gas-phase reaction BH2N(C(CH3)(NCH(CH3)2))(CH(CH3)2) → CH3CH(CH3)NC(CH3)NC(CH3)CH3 + BH3 by PBE0-D3(BJ) → magnitude of the transition state's imaginary frequency 383 cm-1, C-H distance in the transition state (breaking bond) 1.751 Å, B-N distance in the transition state (breaking bond) 2.868 Å, B-H distance in the transition state (forming bond) 1.262 Å
the gas-phase reaction Se(NEt2)2 + H2O → Se(NEt2)(OH) + HNEt2 by PBE0-D3(BJ) → magnitude of the transition state's imaginary frequency 143 cm-1, O-H distance in the transition state (breaking bond) 1.813 Å, Se-N distance in the transition state (breaking bond) 2.483 Å, N-H distance in the transition state (forming bond) 1.023 Å, Se-O distance in the transition state (forming bond) 2.035 Å
the gas-phase reaction Rh(iPr-amd)(CO)2 + NH3 → Rh(NH2)(CO)2 + HiPr-amd, iPr-amd: N,N'-diisopropylacetamidinato by PBE0-D3(BJ) → magnitude of the transition state's imaginary frequency 1107 cm-1, N-H distance in the transition state (breaking bond) 1.279 Å, Rh-N distance in the transition state (breaking bond) 3.120 Å, N-H distance in the transition state (forming bond) 1.281 Å, Rh-N distance in the transition state (forming bond) 2.081 Å
gas-phase reaction Al(NEtMe)3 + H2O → Al(NEtMe)2(OH) + HNEtMe by PBE0-D3(BJ) → magnitude of the transition state's imaginary frequency 227 cm-1, O-H distance in the transition state (breaking bond) 1.057 Å, Al-N distance in the transition state (breaking bond) 1.890 Å, N-H distance in the transition state (forming bond) 1.606 Å, Al-O distance in the transition state (forming bond) 1.963 Å
gas-phase reaction Ge(NEtMe)4 → Ge(NHMe)(NEtMe)3 + C2H4 by PBE0-D3(BJ) → magnitude of the transition state's imaginary frequency 808 cm-1, C-H distance in the transition state (breaking bond) 1.745 Å, N-C distance in the transition state (breaking bond) 1.562 Å, N-H distance in the transition state (forming bond) 1.127 Å
gas-phase reaction Mo(OiPr)6 → Mo(OH)(OiPr)5 + propene by PBE0-D3(BJ) → magnitude of the transition state's imaginary frequency 935 cm-1, C-H distance in the transition state (breaking bond) 1.215 Å, O-C distance in the transition state (breaking bond) 2.304 Å, O-H distance in the transition state (forming bond) 1.569 Å
the gas-phase reaction SiH3F → SiHF + H2 by PBE0-D3(BJ) → magnitude of the transition state's imaginary frequency 1202 cm-1, shortest Si-H distance in the transition state (breaking bond) 1.508 Å, longest Si-H distance in the transition state (breaking bond) 1.674 Å, H-H distance in the transition state (forming bond) 1.248 Å
the gas-phase reaction Pd(Me-amd)2 + H2O → Pd(OH)(Me-amd) + HMe-amd, Me-amd: N,N'-dimethylacetamidinato by PBE0-D3(BJ) → magnitude of the transition state's imaginary frequency 159 cm-1, O-H distance in the transition state (breaking bond) 0.994 Å, Pd-N distance in the transition state (breaking bond) 2.552 Å, N-H distance in the transition state (forming bond) 1.723 Å, Pd-O distance in the transition state (forming bond) 2.585 Å
gas-phase reaction Sn(NEt2)4 + HF → SnF(NEt2)3 + HNEt2 by PBE0-D3(BJ) → magnitude of the transition state's imaginary frequency 216 cm-1, F-H distance in the transition state (breaking bond) 1.158 Å, Sn-N distance in the transition state (breaking bond) 2.157 Å, N-H distance in the transition state (forming bond) 1.244 Å, Sn-F distance in the transition state (forming bond) 2.741 Å
the gas-phase reaction Co(iPr-amd)2 + NH3 → Co(NH2)(iPr-amd) + HiPr-amd, iPr-amd: N,N'-diisopropylacetamidinato by PBE0-D3(BJ) → magnitude of the transition state's imaginary frequency 1111 cm-1, N-H distance in the transition state (breaking bond) 1.311 Å, Co-N distance in the transition state (breaking bond) 2.977 Å, N-H distance in the transition state (forming bond) 1.270 Å, Co-N distance in the transition state (forming bond) 1.979 Å
gas-phase reaction Te(OtBu)2 → Te(OH)(OtBu) + Me2C=CH2 by PBE0-D3(BJ) → magnitude of the transition state's imaginary frequency 1309 cm-1, C-H distance in the transition state (breaking bond) 1.277 Å, O-C distance in the transition state (breaking bond) 2.196 Å, O-H distance in the transition state (forming bond) 1.360 Å
gas-phase reaction Hf(OiPr)4 + H2S → Hf(OiPr)3(SH) + iPrOH by PBE0-D3(BJ) → magnitude of the transition state's imaginary frequency 764 cm-1, S-H distance in the transition state (breaking bond) 1.561 Å, Hf-O distance in the transition state (breaking bond) 2.075 Å, O-H distance in the transition state (forming bond) 1.288 Å, Hf-S distance in the transition state (forming bond) 2.926 Å
gas-phase reaction Si(OtBu)4 + H2S → Si(OtBu)3(SH) + tBuOH by ωB97M-V → magnitude of the transition state's imaginary frequency 64 cm-1, S-H distance in the transition state (breaking bond) 1.998 Å, Si-O distance in the transition state (breaking bond) 1.906 Å, O-H distance in the transition state (forming bond) 0.994 Å, Si-S distance in the transition state (forming bond) 2.484 Å
the gas-phase reaction Sn(tBu)(NMe2)3 + H2O → Sn(NMe2)3(OH) + isobutane by PBE0-D3(BJ) → magnitude of the transition state's imaginary frequency 1440 cm-1, O-H distance in the transition state (breaking bond) 1.221 Å, Sn-C distance in the transition state (breaking bond) 2.604 Å, C-H distance in the transition state (forming bond) 1.420 Å, Sn-O distance in the transition state (forming bond) 2.215 Å
the gas-phase reaction ZnCl(OiPr) → ZnCl(OH) + propene by PBE0-D3(BJ) → magnitude of the transition state's imaginary frequency 1782 cm-1, C-H distance in the transition state (breaking bond) 1.375 Å, O-C distance in the transition state (breaking bond) 1.901 Å, O-H distance in the transition state (forming bond) 1.252 Å
gas-phase reaction Ni(dmap)2 + HF → NiF(dmap) + Hdmap, dmap: 1-dimethylamino-2-propoxo by PBE0-D3(BJ) (remark: a ground state's spin is unsure) → magnitude of the transition state's imaginary frequency 124 cm-1, F-H distance in the transition state (breaking bond) 1.390 Å, Ni-O distance in the transition state (breaking bond) 2.118 Å, O-H distance in the transition state (forming bond) 1.043 Å, Ni-F distance in the transition state (forming bond) 2.145 Å
gas-phase reaction Hf(MeCp)2Me(OMe) + H2O → Hf(MeCp)2Me(OH) + MeOH by PBE0-D3(BJ) → magnitude of the transition state's imaginary frequency 581 cm-1, O-H distance in the transition state (breaking bond) 1.218 Å, Hf-O distance in the transition state (breaking bond) 2.201 Å, O-H distance in the transition state (forming bond) 1.162 Å, Hf-O distance in the transition state (forming bond) 2.286 Å
the gas-phase reaction Al(N(CH3)2)2(EtCp) → AlH(N(CH3)2)(EtCp) + CH3NCH2 by PBE0-D3(BJ) → magnitude of the transition state's imaginary frequency 467 cm-1, C-H distance in the transition state (breaking bond) 1.853 Å, Al-N distance in the transition state (breaking bond) 1.989 Å, Al-H distance in the transition state (forming bond) 1.704 Å
gas-phase reaction SiBr2I2 → SiBr2 + I2 by PBE0-D3(BJ) → magnitude of the transition state's imaginary frequency 476 cm-1, shortest Si-I distance in the transition state (breaking bond) 2.405 Å, longest Si-I distance in the transition state (breaking bond) 3.426 Å, I-I distance in the transition state (forming bond) 3.47 Å
gas-phase reaction Si(iBu)(OMe)3 → SiH(OMe)3 + Me2C=CH2 by PBE0-D3(BJ) → magnitude of the transition state's imaginary frequency 554 cm-1, C-H distance in the transition state (breaking bond) 1.821 Å, Si-C distance in the transition state (breaking bond) 2.100 Å, Si-H distance in the transition state (forming bond) 1.592 Å
gas-phase reaction Ca(OiPr)2 → CaH(OiPr) + Me2CO by ωB97M-V → magnitude of the transition state's imaginary frequency 157 cm-1, C-H distance in the transition state (breaking bond) 2.410 Å, Ca-O distance in the transition state (breaking bond) 2.296 Å, Ca-H distance in the transition state (forming bond) 2.107 Å
gas-phase reaction Ti(OMe)3(OiPr) → TiH(OMe)3 + Me2CO by PBE0-D3(BJ) → magnitude of the transition state's imaginary frequency 110 cm-1, C-H distance in the transition state (breaking bond) 2.150 Å, Ti-O distance in the transition state (breaking bond) 2.339 Å, Ti-H distance in the transition state (forming bond) 1.744 Å
the gas-phase reaction MoI3 + SiH4 → MoHI2 + SiH3I by PBE0-D3(BJ) → magnitude of the transition state's imaginary frequency 217 cm-1, Si-H distance in the transition state (breaking bond) 1.709 Å, Mo-I distance in the transition state (breaking bond) 2.749 Å, Mo-H distance in the transition state (forming bond) 1.758 Å, I-Si distance in the transition state (forming bond) 2.870 Å
the gas-phase reaction GaMe2(nPr) → GaHMe2 + propene by PBE0-D3(BJ) → magnitude of the transition state's imaginary frequency 707 cm-1, C-H distance in the transition state (breaking bond) 1.696 Å, Ga-C distance in the transition state (breaking bond) 2.156 Å, Ga-H distance in the transition state (forming bond) 1.672 Å